First-principles data

Crystal; Symmetry; Method; Result
cubic Mn₇NaO₁₂; -; r2SCAN; "density ρ 5.13 g/cm³; cohesion energy 4.96 eV per atom; DOS(EF) 0.20 per eV per atom"
Ca2SnCl6; R-3; r²SCAN+rVV10; "density ρ 2.69 g/cm³; E_compound − E_competing phases 50 meV/atom; cohesion energy 3.98 eV per atom"